Simulation summary

We ran HSE06 on interstitial C near the polar-face SiO2/4H-SiC interfaces, model 3 (1.5 Å into the 4H-SiC from interface 1, the Si face, (0001), of 4H-SiC against SiO2, bonded to 2 C + 1 Si at charge +2, bonded to 1 C + 3 Si at charge -2) (remark: one site in one model; the defect moves or rebonds away from this site; its depth differs with its charge) and found that its total spin moment in charge state +1 is 1 μB, its nearest-neighbour distance of the C atom (C–Si), q = +1 is 1.857 Å, its net atomic charge on the C atom from IAO population analysis, charge state +1 is -1.07 e and its Hirshfeld spin on the main spin-bearing atom, C, q = +1 is 0.59 μB.
When a missing aluminum atom near the interface of Al0.5Ga0.5N coherently grown on GaN(0001) (in Al0.5Ga0.5N, 1.6 Å from interface 1 (GaN (0001), Ga face, against Al0.5Ga0.5N), 4 N first neighbours) is calculated with HSE06 (remark: one site in one model; the defect moves or rebonds away from this site), the total spin moment in charge state +3 is 0.00 μB and the nearest N–N spacing across the vacancy for q = +3 is 1.26 Å.
When interstitial O near the interface of amorphous Al2O3 on amorphous InGa3Zn2O8 (2.2 Å into the amorphous InGa3Zn2O8 from interface 1, bonded to 1 Al + 1 In + 1 Zn at charge +2, bonded to 2 Al + 1 Ga + 1 Zn at charge -2) is calculated with HSE06 (remark: one site in one model; the defect moves or rebonds away from this site), the total spin moment in charge state +1 is 1 μB, the nearest-neighbour distance of the O atom (O–Al), q = +1 is 1.768 Å, the net atomic charge on the O atom from IAO population analysis, charge state +1 is -1.03 e and the Hirshfeld spin on the main spin-bearing atom, O, q = +1 is 0.50 μB.
When a regular Si-Si bond with added 2 Cl near the interface of SiO2 on Si(001) (model 2) (1.9 Å into the Si from interface 1) is calculated with HSE06 (remark: one site in one model; the defect moves or rebonds away from this site; its depth differs with its charge), the total spin moment in charge state -2 is 0.00 μB.
We ran HSE06 on an O vacancy with added H and F near the interface of amorphous Al2O3 on amorphous InGaZnO4 (5.1 Å into the amorphous Al2O3 from interface 1) (remark: one site in one model) and found that its total spin moment in charge state +2 is 0.00 μB.
We ran HSE06 on near-interface Al vacancy in Al2O3/Al0.25Ga0.75N(0001) (6.0 Å deep in Al0.25Ga0.75N from interface 1, the Ga-polar (0001) face of Al0.25Ga0.75N in contact with Al2O3, 4-fold N coordinated) (remark: one site in one model; the defect moves or rebonds away from this site) and found that its total spin moment in charge state +3 is 0.00 μB and its nearest N–N spacing across the vacancy for q = +3 is 1.27 Å.
We ran HSE06 on Zn-on-Hf substitutional defect near the amorphous HfO2/amorphous InGa3Zn2O8 heterointerface (0.1 Å deep in the a-InGa3Zn2O8 layer measured from interface 1, bonded to 6 O) (remark: one site in one model) and found that its total spin moment in charge state -1 is 1 μB, its nearest-neighbour distance of the Zn atom (Zn–O), q = -1 is 1.972 Å, its net atomic charge on the Zn atom from IAO population analysis, charge state -1 is 1.51 e and its Hirshfeld spin on the main spin-bearing atom, O, q = -1 is 0.79 μB.
We ran HSE06 on near-interfacial V_O defect with one H atom added, a-La2O3 on a-SiO2 (in the amorphous SiO2, 0.3 Å away from interface 1) (remark: one site in one model; its depth differs with its charge) and found that its total spin moment in charge state -1 is 0.00 μB, its nearest-neighbour distance of the H atom (H–Si), q = -1 is 1.551 Å and its net atomic charge on the H atom from IAO population analysis, charge state -1 is -0.17 e.
We ran HSE06 on interstitial H near the interface of orthorhombic HfO2(100) on amorphous SiO2 (1.5 Å into the amorphous SiO2 from interface 2, bonded to 1 O at charge +1, bonded to 1 Hf + 1 Si at charge -1) (remark: one site in one model; the H stays a proton, with its electrons on the stack's own atoms) and found that its total spin moment in charge state 0 is 1 μB, its nearest-neighbour distance of the H atom (H–O), q = 0 is 0.963 Å, its net atomic charge on the H atom from IAO population analysis, charge state 0 is 0.38 e and its Hirshfeld spin on the main spin-bearing atom, Si, q = 0 is 0.57 μB.
We ran HSE06 on H interstitial close to the Ge(001)/HfO2 interface (0.1 Å into the Ge from interface 2, the lower (001) face of Ge against HfO2, bonded to 1 O at charge +1, bonded to 1 O at charge -1) (remark: one site in one model; the H stays a proton, with its electrons on the stack's own atoms) and found that its total spin moment in charge state -1 is 0.00 μB, its nearest-neighbour distance of the H atom (H–O), q = -1 is 0.970 Å and its net atomic charge on the H atom from IAO population analysis, charge state -1 is 0.38 e.
We ran HSE06 on interstitial O near the interface of SiO2 on the polar faces of GaN (3.0 Å into the GaN from interface 1, the Ga face, (0001), of GaN against SiO2, bonded to 4 Ga at charge +2, bonded to 3 Ga + 1 N at charge 0) (remark: one site in one model; the defect moves or rebonds away from this site) and found that its total spin moment in charge state +1 is 1 μB, its nearest-neighbour distance of the O atom (O–Ga), q = +1 is 2.017 Å, its net atomic charge on the O atom from IAO population analysis, charge state +1 is -0.70 e and its Hirshfeld spin on the main spin-bearing atom, N, q = +1 is 0.57 μB.
We ran HSE06 on interstitial In near the interface of a-SiO2 on a-InGaZnO4 (interface model 2) (3.7 Å from interface 2 in a-SiO2, bonded to 4 O for q = +3 and to 1 O for q = +1) (remark: one site in one model) and found that its total spin moment in charge state +2 is 1 μB, its nearest-neighbour distance of the In atom (In–O), q = +2 is 2.151 Å, its net atomic charge on the In atom from IAO population analysis, charge state +2 is 0.96 e and its Hirshfeld spin on the main spin-bearing atom, In, q = +2 is 0.64 μB.